Computed values

compound & theory & remark & log10(k′/s⁻¹), with k′ the pseudo-first-order rate constant at 100 Pa co-reactant and 200 °C & log10(k′/s⁻¹), with k′ the pseudo-first-order rate constant at 100 Pa co-reactant and 300 °C & log10(k′/s⁻¹), with k′ the pseudo-first-order rate constant at 100 Pa co-reactant and 400 °C \\
\hline
gas-phase reaction HfCp2Cl2 + HF → HfCp2FCl + HCl & transition-state theory on ωB97M-V//PBE0-D3(BJ) & not checked against measurements; the barrier from the reactants' complex may be much higher & -0.1 & 0.3 & 0.6 \\
gas-phase reaction AsH2(tBu) + NH3 → AsH(tBu)(NH2) + H2 & transition-state theory on ωB97M-V//PBE0-D3(BJ) & not checked against measurements; the barrier from the reactants' complex may be much higher & -23.5 & -19.0 & -15.8 \\
gas-phase reaction BiF3 + H2O → BiF2(OH) + HF & transition-state theory on ωB97M(2)//PBE0-D3(BJ) & not checked against measurements; the saddle lies below the separated products; the barrier from the reactants' complex may be much higher & 1.4 & 1.6 & 1.8 \\
the gas-phase reaction NbCl5 + H2 → NbHCl4 + HCl & transition-state theory on ωB97M(2)//PBE0-D3(BJ) & not checked against measurements & -8.2 & -6.1 & -4.5 \\